Sr2YPd3Sb4 (P-4m2), 121Sb Mössbauer spectrum
functional: r²SCAN+rVV10
average isomer shift relative to InSb: 0.44 mm/s